Mg2La2Sb2N (I4/mmm)
functional: DFT (PBEsol)
K_0: 66 GPa

Fe6In5Pb (Immm)
functional: PET-OMat-S (machine-learned potential)
K_0: 78 GPa

Ti2VC2Si (P-6m2)
functional: DFT (PBEsol)
K_0: 212 GPa

KAlS2 (I-42d)
functional: rev-vdW-DF2
K_0: 35 GPa